DFT-r2SCAN predicts that orthorhombic GeSi2SnSr3 (space group Imm2) has a ρ of 4.319 g/cc, a mean nearest-neighbor separation of 2.848 Å, a lattice parameter along the a axis of 4.258 Å, a lattice parameter b of 4.855 Å, a length of lattice vector c of 18.98 Å and a ⟨d⟩ from the Si site to its 3 NNs of 2.523 Å.
r2SCAN+D3(BJ) predicts that CuZnScO3 (space group P3m1) has a ρ of 5.791 g/cc, a mean nearest-neighbor separation of 2.101 Å, a lattice parameter along the a axis of 3.151 Å, a length of lattice vector c of 7.400 Å and a ⟨d⟩ from the Sc site to its 6 NNs of 2.120 Å.
DFT-r2SCAN gives hexagonal BiIn2Ni3 (space group P6_3/mmc) a ρ of 9.529 g/cc, a mean nearest-neighbor separation of 2.663 Å, a lattice parameter along the a axis of 5.319 Å and a length of lattice vector c of 8.745 Å.
DFT-PBEsol predicts that tetragonal Fe2MnNi5 (space group I4/mmm) has a ρ of 8.822 g/cc, a mean nearest-neighbor separation of 2.468 Å, a lattice parameter along the a axis of 3.508 Å, a length of lattice vector c of 14.07 Å and a ⟨d⟩ from the Fe site to its 12 NNs of 2.475 Å.
DFT-r2SCAN predicts that monoclinic InO8ScTa2 (space group P2) has a ρ of 7.524 g/cc, a mean nearest-neighbor separation of 1.961 Å, a lattice parameter along the a axis of 4.836 Å, a lattice parameter b of 5.757 Å, a length of lattice vector c of 5.151 Å and a lattice parameter β (conventional cell) of 91.32 deg.
DFT-r2SCAN predicts that monoclinic PSe5W (space group C2/c) has a ρ of 5.705 g/cc, a mean nearest-neighbor separation of 2.310 Å, a lattice parameter along the a axis of 7.859 Å, a lattice parameter b of 11.00 Å, a length of lattice vector c of 9.049 Å and a lattice parameter β (conventional cell) of 114.8 deg.
DFT-PBEsol gives orthorhombic CoMn5 (space group Pmmm) a ρ of 8.967 g/cc, a mean nearest-neighbor separation of 2.282 Å, a lattice parameter along the a axis of 2.415 Å, a lattice parameter b of 3.839 Å, a length of lattice vector c of 6.664 Å and a ⟨d⟩ from the Mn site to its 8 NNs of 2.406 Å.
DFT-PBEsol predicts that tetragonal AgMnSc2 (space group P4/mmm) has a ρ of 6.062 g/cc, a mean nearest-neighbor separation of 2.766 Å, a lattice parameter along the a axis of 3.141 Å, a length of lattice vector c of 7.015 Å and a ⟨d⟩ from the Mn site to its 8 NNs of 2.697 Å.